DFT results

compound & symmetry & functional & result \\
\hline
K2WF6 & C2/m, monoclinic & r²SCAN+U shifted to the HSE06 gap & 589 nm refractive index for polarization 27° off the c-axis 1.54; refractive index at 589 nm for light polarized at 28° to a 1.57; refractive index at 589 nm in a direction 4° from the b axis 1.57 \\
BaAuGe3 & I4mm & r²SCAN & mean Bader effective charge Q_B of Ba 1.30 e; mean Bader effective charge Q_B of Au -0.87 e; mean Bader effective charge Q_B of Ge -0.14 e \\
RbMgH2F & P4/mmm, tetragonal & r²SCAN & electron density-of-states effective mass 0.44 m_0; N_C (300 K) 7.4e+18 cm⁻³; energy separation to the next conduction band 1.02 eV; m_h 0.74 m_0; hole density-of-states effective mass 0.81 m_0; effective density of states at the valence band edge at room temperature 1.8e+19 cm⁻³ \\
Zr4RhPt & I422, tetragonal & r²SCAN & Drude plasma energy ħΩ_p 3.02 eV; root-mean-square Fermi velocity 2.40 ×10⁵ m/s; ρ·λ 14.2 ×10⁻¹⁶ Ω m²; lowest Drude plasma frequency 2.99 eV; maximum plasma frequency 3.04 eV; electrical resistivity times electron mean free path (ρ·λ) for transport along the best axis 13.4 ×10⁻¹⁶ Ω m² \\